Computed values

[r²SCAN+rVV10] CuPS4 [C2/c], at 300 K: a-axis phonon thermal conductivity κ_ph = 5.6 W/(m·K), lattice contribution to the b-axis thermal conductivity = 0.47 W/(m·K), κ_ph ∥ c = 0.67 W/(m·K)
[DFT (r2SCAN)] monoclinic CuCaP2O7 [P2_1/c, no. 14], at 300 K: a-axis phonon thermal conductivity κ_ph = 2.4 W/(m·K), lattice contribution to the b-axis thermal conductivity = 3.2 W/(m·K), κ_ph ∥ c = 2.8 W/(m·K)
[r²SCAN+U] delafossite CrAgO2 [R-3m, no. 166], at 300 K: a-axis phonon thermal conductivity κ_ph = 57 W/(m·K), lattice contribution to the b-axis thermal conductivity = 57 W/(m·K), κ_ph ∥ c = 42 W/(m·K)
[DFT (r2SCAN)] orthorhombic TaIn2BiO8 [Cmmm, no. 65], at 300 K: κ_ph = 12 W/(m·K), lattice thermal conductivity κ_pure of isotopically pure material = 12 W/(m·K), lattice thermal conductivity κ_L for 100 nm grains = 7.9 W/(m·K), phononic thermal diffusivity = 4.7 mm²/s, heat capacity at constant volume (C_v) = 2.53 MJ/(m³ K), heat-capacity-weighted anharmonic linewidth-to-frequency ratio in percent = 2.1
[r²SCAN+rVV10] P-AuBr, at 300 K: a-axis phonon thermal conductivity κ_ph = 1.1 W/(m·K), lattice contribution to the b-axis thermal conductivity = 1.1 W/(m·K), κ_ph ∥ c = 0.30 W/(m·K)
[DFT (r2SCAN)] rhombohedral RuBa3NaO6 [R-3c, no. 167], at 300 K: a-axis phonon thermal conductivity κ_ph = 3.9 W/(m·K), lattice contribution to the b-axis thermal conductivity = 3.9 W/(m·K), κ_ph ∥ c = 4.4 W/(m·K)
[r²SCAN+rVV10] Bi3Se4Br [C2/m], at 300 K: a-axis phonon thermal conductivity κ_ph = 0.54 W/(m·K), lattice contribution to the b-axis thermal conductivity = 1.4 W/(m·K), κ_ph ∥ c = 0.65 W/(m·K)
[r²SCAN+rVV10] monoclinic AsS2 [P2_1, no. 4], at 300 K: κ_ph = 1.7 W/(m·K), lattice thermal conductivity κ_pure of isotopically pure material = 1.7 W/(m·K), lattice thermal conductivity κ_L for 100 nm grains = 1.3 W/(m·K), phononic thermal diffusivity = 1.0 mm²/s, heat capacity at constant volume (C_v) = 1.64 MJ/(m³ K), heat-capacity-weighted anharmonic linewidth-to-frequency ratio in percent = 1.7
[DFT (r2SCAN)] monoclinic GeSe2O6 [P2_1/c, no. 14], at 600 K: a-axis phonon thermal conductivity κ_ph = 6.5 W/(m·K), lattice contribution to the b-axis thermal conductivity = 3.3 W/(m·K), κ_ph ∥ c = 5.0 W/(m·K)
[DFT (r2SCAN)] orthorhombic YLaO3 [Ibca, no. 73], at 300 K: κ_ph = 5.8 W/(m·K), lattice thermal conductivity κ_pure of isotopically pure material = 5.8 W/(m·K), lattice thermal conductivity κ_L for 100 nm grains = 3.3 W/(m·K), phononic thermal diffusivity = 2.8 mm²/s, heat capacity at constant volume (C_v) = 2.10 MJ/(m³ K), heat-capacity-weighted anharmonic linewidth-to-frequency ratio in percent = 2.1
[DFT (r2SCAN)] rhombohedral CaHfB2O6 [R-3, no. 148], at 600 K: a-axis phonon thermal conductivity κ_ph = 4.0 W/(m·K), lattice contribution to the b-axis thermal conductivity = 4.0 W/(m·K), κ_ph ∥ c = 2.4 W/(m·K)
[r²SCAN+rVV10] tetragonal In5AgSe8 [P-42m, no. 111], at 600 K: κ_ph = 0.84 W/(m·K), lattice thermal conductivity κ_pure of isotopically pure material = 0.84 W/(m·K), lattice thermal conductivity κ_L for 100 nm grains = 0.71 W/(m·K), phononic thermal diffusivity = 0.58 mm²/s, heat capacity at constant volume (C_v) = 1.45 MJ/(m³ K), heat-capacity-weighted anharmonic linewidth-to-frequency ratio in percent = 5.1
[r²SCAN+rVV10] orthorhombic ordered Sn0.5Ge0.5Se [Pmc2_1, no. 26], at 600 K: κ_ph = 0.95 W/(m·K), lattice thermal conductivity κ_pure of isotopically pure material = 0.96 W/(m·K), lattice thermal conductivity κ_L for 100 nm grains = 0.84 W/(m·K), phononic thermal diffusivity = 0.59 mm²/s, heat capacity at constant volume (C_v) = 1.62 MJ/(m³ K), heat-capacity-weighted anharmonic linewidth-to-frequency ratio in percent = 4.4
[DFT (r2SCAN)] orthorhombic CrMgO4 [Cmcm, no. 63], at 300 K: a-axis phonon thermal conductivity κ_ph = 13 W/(m·K), lattice contribution to the b-axis thermal conductivity = 8.3 W/(m·K), κ_ph ∥ c = 7.3 W/(m·K)
[DFT (r2SCAN)] tetragonal AlAgGeO4 [I-4, no. 82], at 300 K: κ_ph = 3.0 W/(m·K), lattice thermal conductivity κ_pure of isotopically pure material = 3.0 W/(m·K), lattice thermal conductivity κ_L for 100 nm grains = 2.2 W/(m·K), phononic thermal diffusivity = 1.4 mm²/s, heat capacity at constant volume (C_v) = 2.10 MJ/(m³ K), heat-capacity-weighted anharmonic linewidth-to-frequency ratio in percent = 3.1
[DFT (r2SCAN)] orthorhombic ordered Ge0.5Si0.5 [Pmma, no. 51], at 600 K: a-axis phonon thermal conductivity κ_ph = 36 W/(m·K), lattice contribution to the b-axis thermal conductivity = 31 W/(m·K), κ_ph ∥ c = 25 W/(m·K)
[DFT (r2SCAN)] monoclinic In2ZnAg2S5 [Cm, no. 8], at 300 K: κ_ph = 1.3 W/(m·K), lattice thermal conductivity κ_pure of isotopically pure material = 1.3 W/(m·K), lattice thermal conductivity κ_L for 100 nm grains = 0.97 W/(m·K), phononic thermal diffusivity = 0.79 mm²/s, heat capacity at constant volume (C_v) = 1.63 MJ/(m³ K), heat-capacity-weighted anharmonic linewidth-to-frequency ratio in percent = 2.8
[r²SCAN+rVV10] rhombohedral ordered Ba3As0.5P1.5 [R3, no. 146], at 300 K: κ_ph = 1.1 W/(m·K), lattice thermal conductivity κ_pure of isotopically pure material = 1.1 W/(m·K), lattice thermal conductivity κ_L for 100 nm grains = 0.82 W/(m·K), phononic thermal diffusivity = 1.2 mm²/s, heat capacity at constant volume (C_v) = 0.97 MJ/(m³ K), heat-capacity-weighted anharmonic linewidth-to-frequency ratio in percent = 3.0
[r²SCAN+rVV10] SrMg2BiSb [P3m1], at 600 K: κ_ph = 2.3 W/(m·K), lattice thermal conductivity κ_pure of isotopically pure material = 2.3 W/(m·K), lattice thermal conductivity κ_L for 100 nm grains = 1.8 W/(m·K), phononic thermal diffusivity = 1.7 mm²/s, heat capacity at constant volume (C_v) = 1.33 MJ/(m³ K), heat-capacity-weighted anharmonic linewidth-to-frequency ratio in percent = 2.2
[r²SCAN+U] Ruddlesden-Popper Mn2Sr3O7, at 300 K: a-axis phonon thermal conductivity κ_ph = 10 W/(m·K), lattice contribution to the b-axis thermal conductivity = 10 W/(m·K), κ_ph ∥ c = 5.0 W/(m·K)
[DFT (r2SCAN)] tetragonal Ac3O4I [P4/mmm, no. 123], at 600 K: κ_ph = 1.9 W/(m·K), lattice thermal conductivity κ_pure of isotopically pure material = 1.9 W/(m·K), lattice thermal conductivity κ_L for 100 nm grains = 1.6 W/(m·K), phononic thermal diffusivity = 1.1 mm²/s, heat capacity at constant volume (C_v) = 1.72 MJ/(m³ K), heat-capacity-weighted anharmonic linewidth-to-frequency ratio in percent = 5.0
[r²SCAN+rVV10] rhombohedral GeAs [R3m, no. 160], at 600 K: a-axis phonon thermal conductivity κ_ph = 20 W/(m·K), lattice contribution to the b-axis thermal conductivity = 20 W/(m·K), κ_ph ∥ c = 1.5 W/(m·K)
[r²SCAN+rVV10] tetragonal La2SrTe4 [I-42d, no. 122], at 600 K: a-axis phonon thermal conductivity κ_ph = 0.72 W/(m·K), lattice contribution to the b-axis thermal conductivity = 0.72 W/(m·K), κ_ph ∥ c = 0.75 W/(m·K)
[DFT (r2SCAN)] tetragonal NbP2S8 [P-4n2, no. 118], at 300 K: κ_ph = 1.8 W/(m·K), lattice thermal conductivity κ_pure of isotopically pure material = 1.8 W/(m·K), lattice thermal conductivity κ_L for 100 nm grains = 1.2 W/(m·K), phononic thermal diffusivity = 1.3 mm²/s, heat capacity at constant volume (C_v) = 1.36 MJ/(m³ K), heat-capacity-weighted anharmonic linewidth-to-frequency ratio in percent = 1.2